BaCoSn (P4/nmm) | r2SCAN+rVV10 | states at the Fermi level per eV per atom of its element (Ba 5d): 0.83 | states at the Fermi level per eV per atom of its element (Co 3d): 0.51 | states at the Fermi level per eV per atom of its element (Sn 5s): 0.013 | states at the Fermi level per eV per atom of its element (Sn 5p): 0.47
orthorhombic Bi2Ga2Cr2O9 (Pbam) | r2SCAN+U | largest spin moment within a sphere: 2.39 μB | best other order less best altermagnet: -11 meV per magnetic atom